DFT results

compound	space group	case	method	remark	result	measured
IrCo₄Pt (11-20) surface	P-3m1	7.8 Å film	GAM	-	work function φ 4.43 eV	-
Nb₅Fe₄Si₄	I4/m	Fe_Nb× (12-fold site), 26-atom cell	LDA	-	near-Fermi-level density of states (DOS, window half-width ≈ 0.4 eV) 0.971 states/eV per atom; spin polarization near E_F 1.27 %; net spin magnetisation per cell 1.021 Bohr magnetons; highest spin magnetic moment among all atomic sites 1.326 Bohr magnetons	-
Cu₇Sn	Fm-3m	Va_Cu× (next to 10 Cu and 2 Sn), 32-atom cell, Sn-rich	HSE06	doubtful: it includes the strain energy of another functional's geometry	formation energy E_f 0.71 eV	-
WAlO₄	C2/m	Pb_Al, 1 in 6	r2SCAN-L	doubtful: it includes the strain energy of another functional's geometry	substitution energy E_sub 7.25 eV	-
Mn₂CoPt₂Ni₁₁	Pmmm	Va_Ni× (site 1 of 4), 32-atom cell	PBEsol	-	near-Fermi-level density of states (DOS, window half-width ≈ 0.4 eV) 1.421 states/eV per atom; spin polarization near E_F -22.85 %; net spin magnetisation per cell 29.05 Bohr magnetons; highest spin magnetic moment among all atomic sites 3.290 Bohr magnetons	-
hexagonal WSi₂	P6₂22	-	HSE06	-	calculated max. energy gap near E_F 0.421 eV; calculated energy gap between occupied and unoccupied states 0.421 eV	WSi2 (hexagonal, P6222): band gap = 0.4 eV (film, resistivity vs temperature)
Fe₁₆InGa	C2/m	-	PBEsol	-	calculated VBM–CBM gap 0.00 eV	-
MnZnGa₄O₈	F-43m	-	r2SCAN	-	average electron effective mass 0.25 mₑ	-
Ca₂Ag₆Zn	P-3m1	-	r2SCAN+D3(BJ)-ATM	-	volume per atom 20.2 A^3/atom	-
HfAt₄	P-1	Bi_Hf, 1 in 6	r2SCAN+D3(BJ)	-	substitution energy E_sub 2.98 eV	-
In₈P₅As₃	P3m1	Va_In× (site 2 of 8), 48-atom cell, from the pure elements	MACE-MPA-0 (machine-learned potential)	-	formation energy E_f 2.61 eV	-
YCuS2	Pnma	(100) surface, 6.6 Å film	r2SCAN	-	electron affinity (EA) 3.21 eV	-
Sn₄GeTe₅ (1 0 0) surface	I4	14.7 Å film	r2SCAN+SOC	-	electron affinity (EA) 3.78 eV	-
HfPdAgIn	F-43m	-	PBEsol	-	volume per atom 17.8 A^3/atom	-
HfTi₃C₂N₂	R3m	-	r2SCAN	-	ΔE_f -1.49 eV/atom	-
Sb₂H₈IBr	P4mm	-	RPA@r2SCAN	-	energy relative to the composition-weighted average of SbH₄Br and SbH₄I in their P4/nmm forms 6.189 meV/atom	-
MgAg₃Ga₃	R-3	Va_Mg×, 28-atom cell, from the pure elements	PBEsol	-	formation energy E_f 0.97 eV	-
TaRuSi (0 1 0) surface	Pnma	3.8 Å film	HSE06	-	near-Fermi-level density of states (DOS, window half-width ≈ 0.2 eV) 0.412 states/eV per atom	-
Nb₄W₃ (0 1 0) surface	Cm	8.0 Å film	PBEsol	-	work function φ 3.97 eV	-
V₂Pt₉Ga	P4/mmm	Ni_Pt (site 1 of 4), 11.1% Ni	WC	-	near-Fermi-level density of states (DOS, window half-width ≈ 0.4 eV) 0.893 states/eV per atom; spin polarization near E_F 50.48 %; net spin magnetisation per cell 2.03 Bohr magnetons; highest spin magnetic moment among all atomic sites 1.282 Bohr magnetons	-
TiMo2TaS8	P-6m2	-	LDA	doubtful: it includes the strain energy of another functional's geometry	ΔE_f -1.16 eV/atom	-
Sr₂PdAl	R3m	Va_Pd×, 28-atom cell	r2SCAN	-	near-Fermi-level density of states (DOS, window half-width ≈ 0.4 eV) 0.832 states/eV per atom	-
NbW (1 1 0) surface	Amm2	7.8 Å film	r2SCAN	-	near-Fermi-level density of states (DOS, window half-width ≈ 0.2 eV) 0.875 states/eV per atom	-
Mn₃SnN	Pm-3m	C_N, 1 in 7	PBEsol	-	a-axis length 3.820 Å; doped-site bond distance d_avg, averaged over the 6 nearest neighbours 1.931 Å; relative change in volume per atom 0.252 %	-
Fr2TaSCl5	I4mm	-	HSE06	-	calculated max. energy gap near E_F 3.475 eV; calculated energy gap between occupied and unoccupied states 3.475 eV	-
MgAlGaTe₄	C2	-	HSE06	-	average electron effective mass 0.47 mₑ	-
ordered inverse spinel Zn₂TiO₄	-	vanadium-for-Ti substitution, 1 in 4	SCAN+rVV10	-	net spin magnetisation per cell 1 Bohr magnetons; highest spin magnetic moment among all atomic sites 0.977 Bohr magnetons	-
YTi₂Al₄	I4/mmm	-	HSE06	-	near-Fermi-level density of states (DOS, window half-width ≈ 0.4 eV) 0.653 states/eV per atom	-
VCo6Ge6	P6/mmm	(10-11) surface, 3.7 Å film	r2SCAN	doubtful	work function φ 4.55 eV	-
Y2NiZn	Fm-3m	(110) surface, 4.8 Å film	HSE06	-	calculated VBM–CBM gap 0.00 eV	-
La₂Pd₆B (0001) surface	R-3m	5.1 Å film	HSEsol	-	calculated VBM–CBM gap 0.00 eV	-
Cs₂HfCl₄Br₂	C2/m	-	HSE06	-	volume per atom 35.1 A^3/atom	-